{"compound": "Ta-Ru-Co compound TaRuCo", "space_group": "P63/mmc", "method": "r2SCAN", "unit-cell edge length a [Å]": 4.223, "length of lattice vector c [Å]": 5.284}
{"compound": "Ru-Ir-Ga compound RuIr6Ga", "space_group": "P4/mmm", "system": "neutral B in an interstitial position (B(i)), supercell size: 32 atoms", "method": "rev-vdW-DF2", "density of states within about 0.4 eV of the Fermi energy [states/eV per atom]": 0.687}
{"compound": "Ta-W compound Ta4W", "space_group": "I4/m", "system": "(100) slab, slab thickness = 7.3 Å", "method": "PBEsol", "density of states within about 0.2 eV of the Fermi energy [states/eV per atom]": 0.969}
{"compound": "hafnium tantalum germanide HfTaGe", "space_group": "P4/nmm", "system": "(100) slab, slab thickness = 9.5 Å", "method": "rev-vdW-DF2", "density of states within about 0.2 eV of the Fermi energy [states/eV per atom]": 0.806}
{"compound": "O1-nickel(IV) oxide", "system": "Ni-site Ru (Ru(Ni)), on 1 of 9 sublattice sites", "method": "r2SCAN+D3(BJ)", "total magnetization of the cell [μ_B]": 2, "maximum site-projected spin moment [μ_B]": 1.691}
{"compound": "NiAs-type aluminum monophosphide(10-10) slab", "system": "slab thickness = 18.6 Å", "method": "PBEsol", "density of states within about 0.2 eV of the Fermi energy [states/eV per atom]": 0.216}
{"compound": "Ca-Ir-Pd-Sn compound Ca2IrPd3Sn4", "space_group": "P-4m2", "system": "Sn-site Bi (Bi(Sn)) (site 1 of 3), on 1 of 16 sublattice sites", "method": "PBEsol", "energy of substitution [eV]": 0.6}
{"compound": "RbSbTe2(11-20) slab", "space_group": "R3m", "system": "slab thickness = 6.7 Å", "method": "HISS", "theoretical bandgap energy [eV]": 1.3}